Simulation summary

Q: What does DFT (PBEsol) give for a thin film exposing the (110) face of NiW (thickness ≈ 9 Å)?
A: The lattice constant a is 3.690 Å, the lattice constant b is 3.747 Å, the mean distance to the nearest neighbour is 2.545 Å and the height between the outermost atoms is 7.356 Å.

Q: What does vdW-DF-cx give for SrSi₂ (I4₁/amd, tetragonal)?
A: The density of states within about 0.2 eV of the Fermi level is 0.259 states/eV per atom.

Task: estimate the PBE+D3(BJ) result for a 2D sheet of In₂SeS (R3m, rhombohedral) (layer count 4).
Answer: cleavage energy 0.3 J/m2

Task: estimate the PBE+D3(BJ) result for a neutral Te-site vacancy (site 4 of 6) in BiSb₃Te₆ (Cm, monoclinic) (supercell size: 30 atoms, reference: pure elements).
Answer: formation energy 1.6 eV

Q: What does HSE06@PBE give for a 2D sheet of BiOBr?
A: The electron affinity is 4.4 eV.

Task: estimate the r2SCAN meta-GGA result for MoRu (P-6m2, hexagonal) ((0001) biaxial strain, ε∥ = +1.2%).
Answer: density of states within about 0.4 eV of the Fermi level 0.905 states/eV per atom

Task: estimate the DFT (PBE) result for CdHgSSe (R3m, rhombohedral).
Answer: lattice constant a 4.318 Å and lattice constant c 21.11 Å

Task: estimate the DFT (PBEsol) result for eta2-AlCu(100) (8.8 Å slab).
Answer: surface energy 1.6 J/m2

Task: estimate the DFT (PBE) result for InCu₃O₂ (R-3m, rhombohedral).
Answer: shear modulus (Hill average) 8.43 GPa, Young's modulus (Hill average) 23.85 GPa, elastic constant C11 64.74 GPa, elastic constant C12 37.09 GPa, elastic constant C13 39.37 GPa and elastic constant C33 59.33 GPa

Q: What does r2SCAN meta-GGA give for Cs₂GeI₆(111) (Fm-3m, cubic) (6.5 Å slab)?
A: The ionization energy is 5.7 eV.

Q: What does DFT (PBEsol) give for a thin film exposing the (110) face of NbC (thickness ≈ 13 Å)?
A: The work function is 3.9 eV.

Task: estimate the DFT (PBEsol) result for Hf₂VCN₂ (Imm2, orthorhombic) (remark: not the ground state; doubtful).
Answer: density of states within about 0.2 eV of the Fermi level 0.475 states/eV per atom